Simulation summary

[r2SCAN] interstitial H in amorphous InGaZnO4 (cooled at 3 K/ps), 168-atom sample no. 1, Fermi level at the conduction band minimum, against ½H2 (remark: a learned potential made the glass; not checked against measurements; includes a lasting rearrangement of the glass): minimum E_form over sites (q = -1, hydroxyl next to 2 trapped electrons) = 0.42 eV
[scalar-relativistic Hartree-Fock] pair of neutral C and F atoms in vacuum, lowest electronic state found, head-on collision, by centre-of-mass energy (remark: not checked against measurements): minimum approach distance at an energy of 1 eV = 0.968 Å, minimum approach distance at an energy of 3 eV = 0.930 Å, minimum approach distance at an energy of 10 eV = 0.844 Å, minimum approach distance at an energy of 30 eV = 0.721 Å, minimum approach distance at an energy of 100 eV = 0.559 Å, minimum approach distance at an energy of 300 eV = 0.4019 Å
[PBEsol on r2SCAN+rVV10 geometries] free-standing (110) slab of monoclinic (P21/c) Hf0.5Zr0.5O2 with 6 cation layers, Hf and Zr in alternate planes, bare (remark: not checked against measurements): E_surf (mean of both faces) = 1.44 J m-2, total energy relative to the bulk m-phase (P21/c) = 572.1 meV per cation, ΔE_bulk of the parent phase relative to the m-phase (P21/c) = 0.1 meV per cation, abs(E_vac(top face) − E_vac(bottom face)) = 0.01 eV
[RPBE ΔSCF on r2SCAN+rVV10 geometries] bare RuAl(110), Ru atom (in O3Ru; bonded to 3 O, and to 2 Ru of the surface) of reacted RuO4 (split into O2Ru (on Al and Ru) and 2 × O (on Al and Ru)), coverage 1.00 per nm² (remark: its lab check passed, but had no case like this; its calibration, in a metal, may not carry over; other products may be lower; less sure for a transition metal in a compound): binding energy of the Ru 3d5/2 photoemission line (zero at the Fermi level, calibrated using one measured line) = 280.80 eV
[CCSD(T)//ωB97X-D3(BJ)] gas-phase reaction e + CClBrI2 → CBrI2 + Cl⁺ + 2e: 0 K thermochemical limit for the reaction = 15.70 eV
[HSE06 on r2SCAN geometries] amorphous phase of In-Ga-Zn-O with 4:2:3 cation stoichiometry, Zn atom (bonded to 4 O; 3.03 Å from the defect) at interstitial H (charge -1; as H on metal; nearest metals In at 2.0 Å, In at 2.0 Å, In at 2.3 Å, Zn at 3.0 Å and Zn at 3.0 Å) (remark: such values missed their lab check; a learned potential made the glass; usually not the lowest form at this charge; includes a lasting rearrangement of the glass): zinc-67 quadrupolar coupling C_Q = 27.5 MHz
[r2SCAN+rVV10] polar Pca2₁ phase of ZrO2 with 12.5 cat.% Ce, stress-free, one quasi-random Zr28Ce4O64 cell, uniform polarization reversal with the polar and spacer layers swapping roles: average displacement of the anions with respect to the cations = 0.531 Å, average effective charge carried by an anion during switching = -1.95 e
[scalar-relativistic LDA] an isolated pair of neutral Mn and Ba atoms, lowest electronic state found, head-on collision, by centre-of-mass energy (remark: not checked against measurements): minimum approach distance at an energy of 1000 eV = 0.618 Å, minimum approach distance at an energy of 3000 eV = 0.4447 Å